Simulation summary

formula	system	theory	remark	Bader charge on the reacting In atom in the transition state [e]	Bader charge on the reacting P atom in the transition state [e]	Bader charge on the reacting S atom in the transition state [e]	Bader charge on the reacting H atom in the transition state [e]
InP(110) (clean surface)	reaction H2S(g) → SH* + H* (dissociative adsorption; SH goes to the In atom and H to the P atom) at two top atoms that face each other across a trough (bare In and bare P), 1.47 nm² supercell	r2SCAN+rVV10	charges from the smooth valence density	0.96	-0.75	-0.34	0.14